Computed values

Q: What does r²SCAN give for MgZrF6 [C2/m] (remark: doubtful: the cell's symmetry or starting geometry may have kept it from a lower structure)?
A: The orientationally averaged electronic relative permittivity εr,∞ is 1.957.

Task: estimate the PBEsol result for InGa3Al2P6 [P3m1] (remark: doubtful).
Answer: orientationally averaged electronic relative permittivity εr,∞ 9.777 and mean long-wavelength refractive index 3.127

Q: What does PBEsol give for ordered Al0.25In0.75P [P-43m] (-3% uniaxial strain along [111]) (remark: doubtful)?
A: The orientationally averaged electronic relative permittivity εr,∞ is 10.25 and the mean long-wavelength refractive index is 3.201.

Task: estimate the r²SCAN+D3(BJ) result for YScV2O8 [I-4].
Answer: orientationally averaged electronic relative permittivity εr,∞ 5.078, mean long-wavelength refractive index 2.253 and signed birefringence (nε − nω) -0.125

Task: estimate the PBEsol result for Li3Y2ScS3Te3 [P31m].
Answer: orientationally averaged electronic relative permittivity εr,∞ 6.974 and mean long-wavelength refractive index 2.641

Q: What does AK13 give for antifluorite dimagnesium carbide (+2.25% biaxial strain in the (110) plane, other dimensions held)?
A: The orientationally averaged electronic relative permittivity εr,∞ is 8.279 and the mean long-wavelength refractive index is 2.877.

Q: What does PBEsol give for In3Al2P5 [I-4m2] (+2% biaxial strain in the (001) plane) (remark: doubtful)?
A: The orientationally averaged electronic relative permittivity εr,∞ is 10.07 and the mean long-wavelength refractive index is 3.173.

Task: estimate the r²SCAN+D4 result for SrCu2O2 [I41/amd] (-1.6% uniaxial strain along [110]) (remark: doubtful: the differences between the cells may be largely numerical noise or rounding).
Answer: orientationally averaged electronic relative permittivity εr,∞ 5.623